SnGeO₄ (Cmmm), +2% biaxial (001) strain at constant perpendicular cell length; CHGNet 0.3.0 (machine-learned potential); softest optical mode frequency at q = 0 (negative if unstable): 115.8 cm-1
Zr₄Ta₃N₇ (zirconium tantalum nitride) (C2/m); PET-MAD-S 1.6 (machine-learned potential); softest optical mode frequency at q = 0 (negative if unstable): -70.95 cm-1
Pb₂SSe (R3̄m), 1 GPa; GGA-PBEsol; softest optical mode frequency at q = 0 (negative if unstable): 56.66 cm-1
2H-WSe₂ (P6₃/mmc); MACE-MPA-0+D3(BJ) (machine-learned potential); softest optical mode frequency at q = 0 (negative if unstable): 22.48 cm-1
CuPt-ordered In₂PAs; PET-OMat-S+D3(BJ) (machine-learned potential); softest optical mode frequency at q = 0 (negative if unstable): 43.55 cm-1
CeRu4P12 (Im-3), at 6 GPa; MACE-MPA-0 (machine-learned potential); softest optical mode frequency at q = 0 (negative if unstable): 93.11 cm-1
Ge₃C (P2₁/m); GGA-PBE; softest optical mode frequency at q = 0 (negative if unstable): -602.9 cm-1
CuIn2PS2 (I-4m2); PBE+D3(BJ) (remark: doubtful: differences from other cells or methods may come from unequal k-meshes, smearings or other settings); softest optical mode frequency at q = 0 (negative if unstable): 54.89 cm-1
Cu₂In₂S₃Se (C2), ε = +1% along [010], all other strain components zero; PET-OMAD-S+D3(BJ) (machine-learned potential); softest optical mode frequency at q = 0 (negative if unstable): 59.26 cm-1
Ni₂SSe (P6̄m2); GGA-PBE; softest optical mode frequency at q = 0 (negative if unstable): 95.67 cm-1
TaVO₅ (tantalum vanadium oxide) (I4mm); GGA-PBEsol; softest optical mode frequency at q = 0 (negative if unstable): -369.7 cm-1
HfTaN₂ (hafnium tantalum nitride) (P6̄m2), +1.5% strain applied along the [0001] axis; GGA-PBEsol; softest optical mode frequency at q = 0 (negative if unstable): 113.4 cm-1
Al₂CTe (R3m); rev-vdW-DF2; softest optical mode frequency at q = 0 (negative if unstable): 110.3 cm-1
CoAuSn₈ intermetallic (C222); MACE-MPA-0 (machine-learned potential); softest optical mode frequency at q = 0 (negative if unstable): 39.75 cm-1
Fe₂PtNi intermetallic (Pmmm); SevenNet-l3i5 (machine-learned potential) (remark: doubtful: it relaxed to a cell whose proportions differ from the given one's by over 8%); softest optical mode frequency at q = 0 (negative if unstable): 105.5 cm-1
NbP (niobium phosphide) (I4₁md), -3% biaxial (001) strain at constant perpendicular cell length; PET-MAD-S 1.6 (machine-learned potential); softest optical mode frequency at q = 0 (negative if unstable): 187.1 cm-1
In₂GaB₂Sb₅ (Imm2); MACE-MPA-0 (machine-learned potential); softest optical mode frequency at q = 0 (negative if unstable): 38.10 cm-1
V₂WTiO₈ (vanadium tungsten titanium oxide) (Pm); MACE-MPA-0 (machine-learned potential); softest optical mode frequency at q = 0 (negative if unstable): -40.65 cm-1
H₂NiO₂ (P3̄m1), 1 GPa; r2SCAN+rVV10; softest optical mode frequency at q = 0 (negative if unstable): 338.0 cm-1
Mg3Na2P2S (P4/mmm), -1.6% biaxial strain in the (001) plane; GGA-PBEsol; softest optical mode frequency at q = 0 (negative if unstable): 91.25 cm-1
Pb2TaSnO6 (P4/mmm); SevenNet-0 (machine-learned potential); softest optical mode frequency at q = 0 (negative if unstable): -96.74 cm-1
Cd₃MgSe₄ (cadmium magnesium selenide) (P4̄3m); PET-MAD-S 1.6 (machine-learned potential); softest optical mode frequency at q = 0 (negative if unstable): 43.02 cm-1
GeSi₃ (P4̄m2), -4.5% (001) biaxial strain; r²SCAN; softest optical mode frequency at q = 0 (negative if unstable): 122.8 cm-1
alpha-W₂C (P3̄m1); MACE-MPA-0 (machine-learned potential); softest optical mode frequency at q = 0 (negative if unstable): 81.02 cm-1
In₂GaAs₂Sb (P3̄m1), -2.4% biaxial (0001) strain at constant perpendicular cell length; GGA-PBE; softest optical mode frequency at q = 0 (negative if unstable): 61.89 cm-1
B2 NiAl, +3.6% strain applied along the [001] axis; GGA-PBEsol; softest optical mode frequency at q = 0 (negative if unstable): 296.1 cm-1
WCo₇ intermetallic (Pmm2); MACE-MPA-0 (machine-learned potential); softest optical mode frequency at q = 0 (negative if unstable): 73.51 cm-1
Sc₃Mn₃Sn₂ intermetallic (P6̄m2); MACE-MPA-0 (machine-learned potential); softest optical mode frequency at q = 0 (negative if unstable): 46.06 cm-1
Zn2TeSe (P-4m2), +1% biaxial strain in the (100) plane, other dimensions held; GGA-PBE; softest optical mode frequency at q = 0 (negative if unstable): 60.34 cm-1
ScAu₂ intermetallic (Fd3̄m); LDA; softest optical mode frequency at q = 0 (negative if unstable): -49.16 cm-1
Sr2RuSnO6 (I4/m); MACE-MPA-0 (machine-learned potential); softest optical mode frequency at q = 0 (negative if unstable): -70.85 cm-1
HfRuN₂ (hafnium ruthenium nitride) (P6̄m2); PET-OMat-S (machine-learned potential); softest optical mode frequency at q = 0 (negative if unstable): -480.7 cm-1